Computed values

compound; symmetry; case; functional; remark; result
K2ScSbTe4; P2/m, #10; -; DFT (LDA); -; formation enthalpy -0.95 eV per atom
SnGe; P21; neutral Sn vacancy (site 3 of 3), 24-atom cell, Sn-rich; DFT (LDA); doubtful: it includes the strain energy of another functional's geometry; formation energy 1.91 eV